Simulation summary

A surface W atom (bonded to 10 W, and to O of the adsorbate; 0.1 Å above the adsorbate-free surface's top heavy atom) beside intact adsorbed MeSO3H on pristine W(110) (at a coverage of 0.88/nm²) was studied in r²SCAN+rVV10 (remark: at best metastable, as a reacted form is lower), where its shortest bond length W-W equals 2.76 Å, its longest bond length W-W equals 3.20 Å and its bond length W-O (to the adsorbate) equals 2.15 Å.